According to r2SCAN with HSE06 band edges, the B(Al) defect in B3 AlP (with the pure elements as reservoirs) (remark: not checked against measurements) has a formation energy with the Fermi level at midgap of 2.03 eV and a most stable charge state with the Fermi level at midgap of 0.00 e. At the B2GP-PLYP-D3(BJ)//ωB97X-D3(BJ) level, the gas-phase dissociative electron attachment e⁻ + SnMeBr2 → SnBr2 + CH3⁻ (remark: not checked against measurements) shows a thermodynamic energy threshold E_thr at 0 K of 0.95 eV. According to r2SCAN ΔSCF on r2SCAN+rVV10 geometries, a surface Hf atom (bonded to 6 O, and to O of the adsorbate; 3.0 Å below the adsorbate-free surface's top heavy atom) beside intact adsorbed H2O2 on a-HfO₂ (6.7 OH/nm²) (coverage 0.84 per nm²) (remark: its lab check passed, but had no case like this; one small patch, and a learned potential made the glass; less sure for a transition metal in a compound) has a Hf 4f7/2 CLS relative to the substrate component of 0.36 eV, an initial-state contribution to the substrate-referenced hafnium 4f7/2 binding-energy shift of 0.20 eV and a final-state contribution to the Hf 4f7/2 core-level shift relative to the substrate peak of 0.16 eV. At the LAK + defect scattering theory level, the V(Mo) defect in Mo₅Si₃ in I4/mcm (the 16k Mo site) (remark: not checked against measurements) shows an average residual resistivity per at.% over crystal directions, dilute limit of 52.2 μΩ cm per at.%. According to LAK on r2SCAN geometries, an O atom (bonded to 1 In, 1 Ga and 2 Zn; 3.71 Å from the defect) at interstitial H (charge +1; as a hydroxyl; nearest metals Ga at 2.3 Å, Ga at 2.6 Å, In at 2.8 Å, In at 3.1 Å and In at 3.1 Å) in non-crystalline InGaZnO₄ formed by cooling at 3 kelvin per picosecond (remark: such values missed their lab check; a learned potential made the glass) has a NQCC C_Q for ¹⁷O of 4.66 MHz. According to r2SCAN + Landauer transport, interstitial N at the Σ9 (221)[1-10] symmetric tilt grain boundary in CsCl-type NiAl (1.35 solute atoms per nm²) (remark: this method missed its lab check on pure metals' clean boundaries; a lower structure may exist; may not be converged) has a Δγ_GB (specific resistance change from the clean GB) of 0.13 fΩ m², a RA of 1.25 fΩ m², a 1 − T̄ (T̄ = mean electron transmission probability) of 57.0 % and a Landauer G/A of 0.4562 ×10¹⁵ S/m². According to LDA, tetragonal (P42/nmc) HfO2 with Mg on 3.12% of the cation sites and compensating vacancies on 1.56% of the O sites (clamped to the polar phase's (111) plane at -3% biaxial strain, in its own lowest orientation, one quasi-random Hf31MgO63 cell) (remark: not checked against measurements; the tetragonal cell is distorted, and is tetragonal only on average) has a smallest of the three pseudocubic lattice parameters of 5.063 Å, a b_pc (a_pc ≤ b_pc ≤ c_pc) of 5.068 Å and a pseudocubic long-axis length of 5.175 Å. According to rev-vdW-DF2, NH₂(a) → NH(a) + H(a) on the Si-terminated (10-12) face of NbSi₂ (remark: the surface itself rearranges) has a TS N···H distance (bond cleavage) of 1.46 Å, a ν‡ (magnitude of the imaginary frequency, fixed slab) of 1326 1/cm, a net charge on the adsorbate at the saddle point (Bader partitioning) of -1.11 e and a change in forward activation energy on including zero-point energy of -0.20 eV. At the r2SCAN ΔSCF on r2SCAN+rVV10 geometries level, an N atom (in C2H6NSi; bonded to 2 C and Si) of reacted SiH3(NMe2) (split into C2H6NSi (on Ru) and 3 × H (on Ru)) on bare Ru(0001) slab (coverage 0.99 per nm²) (remark: not checked against measurements; other products may be lower) shows a core-level N 1s binding-energy shift (relative to N bonded to 2 C and Si in gaseous SiH3(NMe2), after adding the adsorbate-free surface's work function) of -0.92 eV, an initial-state part of the N 1s shift (relative to N bonded to 2 C and Si in gaseous SiH3(NMe2), after adding the adsorbate-free surface's work function) of 1.53 eV and a final-state (screening) part of the N 1s shift (relative to N bonded to 2 C and Si in gaseous SiH3(NMe2), after adding the adsorbate-free surface's work function) of -2.45 eV. According to transition-state theory on rev-vdW-DF2//r2SCAN+rVV10, the reaction Mo(C6H6)2 → C12H11Mo* + H* (by C-H scission) at a full inhibitor layer of butanethiol (bound by BuSH → C4H9* + S* + ½ H2; 2.7 per nm²) on W(110) (clean surface) (1.48 nm² cell, gas at 10 Pa) (remark: not checked against measurements; from a constrained structure, not a true saddle; the inhibitors move aside, over an unknown barrier; the top may be a constrained point on the way into the layer; the true top may be higher; with estimated vibrations) has an Arrhenius parameter E_a for the rate constant from the adsorbed state at 250 °C of 1.71 eV, a log10 of the rate constant from the adsorbed state in s⁻¹ at 250 °C of -4.5 and a log10 of the backward rate constant (s⁻¹) at 250 °C of -0.7. At the scalar-relativistic PBE0 level, an isolated pair of neutral Sn and La atoms (lowest electronic state found, spin-unrestricted) (remark: unlike r2SCAN's) shows a number of excess majority-spin electrons at a distance of 0.6 Å of 5. At the ωB97X-D3(BJ) level, gaseous GeH2(NH3)⁺ (doublet, cation of: amminedihydridogermanium) shows a Hirshfeld partial charge on germanium of 0.49 e, a Hirshfeld charge per terminal H on the central Ge atom of 0.00 e, a Hirshfeld ligand charge q(NH₃) of 0.50 e, a Hirshfeld spin population on the Ge atom of 0.80, a Hirshfeld ρ_s per terminal H at the central Ge of 0.07 and a net Hirshfeld spin of the NH3 fragment of 0.06. According to rev-vdW-DF2, solid W(iPr-amd)(C5Me5)(CO)2 (molecular crystal, space group P212121, 4 formula units per primitive cell) (remark: this method missed its lab check on differences between like compounds; this functional's sublimation energies depend on the pseudopotentials) has an E_sub (no ZPE or thermal corrections) of 140.9 kJ mol⁻¹, a ΔH_subl at 298 K (est., static energy less 2RT) of 136.0 kJ mol⁻¹, an energy required to separate the crystal into isolated molecules frozen at their crystal geometry of 145.0 kJ mol⁻¹ and a monomer relaxation energy E(optimized) − E(crystal geometry) of -4.1 kJ mol⁻¹. At the r²SCAN level, an H atom (neighbours Zn at 1.69 Å (which has 3 O), In at 2.03 Å (5 O); nearest O at 2.42 and 2.56 Å) at an O vacancy holding two H (charge 0; as two H on metals; the missing O was bonded to 1 In, 1 Ga and 2 Zn; nearest metals Zn at 1.7 Å, Ga at 1.9 Å, Zn at 2.3 Å, In at 2.4 Å and Zn at 3.5 Å) in amorphous InGaZnO_x (In/Ga/Zn molar ratio 1/3/2) (remark: such values missed their lab check, which had only other elements; a learned potential made the glass) shows a C_Q(²H) of 0.056 MHz and an asymmetry parameter η of the electric field gradient tensor of 0.02. At the r2SCAN+rVV10//rev-vdW-DF2 level, the reaction SiF2CH3* → SiFCH3* + F* on Si-terminated Mo3Si(110) (remark: not checked against measurements) shows a surface reaction energy ΔE, each adsorbate in its own cell of 0.20 eV. According to r2SCAN+rVV10, CHF₃-adsorbed hydroxylated m-ZrO₂ (-111) surface, 4.5 bridging OH groups/nm² (coverage 0.75 per nm², intact) has a sum of the net atomic Bader charges over the adsorbate of -0.03 e and an adsorption-induced change in vacuum level, ΔE_vac of 0.03 eV.